We ran LDA (VWN) on BiCaS₂Br (space group C2/m) and found that its calculated electronic band gap is 1.80 eV.

We ran r2SCAN on La₂LiO₃H (space group Immm) (remark: without LO-TO splitting) and found that its highest phonon wavenumber at q = 0 (without LO–TO splitting) is 1348 cm^-1.